Computed values

When GdAlH6 [R-3m] is calculated with DFT (PBEsol), the mean atomic volume is 8.4 Å³/atom.
We ran rVV10 on a neutral In-on-Pd antisite (site 1 of 4) in Pd9CuIn2 [P4/mmm] (24-atom cell, from the pure elements) (remark: doubtful: it includes the strain energy of another functional's geometry) and found that its energy of formation is -1.13 eV.
We ran r2SCAN meta-GGA on B5As3Sb2 [C2] and found that its lattice parameter along the a axis is 11.09 Å, its cell length b is 4.971 Å and its unit-cell edge length c is 7.846 Å.
We ran r2SCAN meta-GGA on CaYLuO4 [Cmc21] and found that its ρ_calc is 6.333 g/cm3, its average nearest-neighbor distance ⟨d_NN⟩ is 2.229 Å, its lattice parameter along the a axis is 3.271 Å, its cell length b is 10.89 Å, its unit-cell edge length c is 10.83 Å and its average distance from Lu to its 6 nearest neighbors is 2.250 Å.
When a 2D form of Ta2WS5Se [Cm] (2-layer-thick film) is calculated with rVV10, the cleavage energy is 0.49 J/m2.
We ran evGW0@r2SCAN on In4AlAs5 [I-4] and found that its calculated maximum gap around the Fermi energy is 0.747 eV and its calculated HOMO-LUMO energy gap ΔE_HL is 0.747 eV.
When a neutral native selenium interstitial (Se_i) in K2SnZrSe4 [P2/m] (32-atom supercell) is calculated with r2SCAN meta-GGA, the calculated maximum gap around the Fermi energy is 0.203 eV and the calculated HOMO-LUMO energy gap ΔE_HL is 0.203 eV.
When ScAgGa(11-20) surface [P6_3/mmc] (slab thickness = 6.7 Å) is calculated with r2SCAN meta-GGA, the density of states N(E) averaged over approximately E_F ± 0.2 eV is 0.861 states/eV per atom.
We ran r2SCAN meta-GGA on the (010) surface of Rh4NiZn [C2/m] (7.9 Å film) and found that its density of states N(E) averaged over approximately E_F ± 0.2 eV is 1.551 states/eV per atom.
We ran HSE06 hybrid DFT on a neutral titanium vacancy (V_Ti) (next to 1 C and 3 N) in Ti8C2N3 [C2/m] (26-atom supercell) and found that its density of states N(E) averaged over approximately E_F ± 0.4 eV is 0.320 states/eV per atom.
When TaNbN2 [P-3m1] is calculated with r2SCAN meta-GGA, the formation energy per atom is -1.13 eV atom⁻¹.
When NdTe3 [Cmcm] is calculated with rVV10, the max. atomic spin moment m_s is 3.145 Bohr magnetons.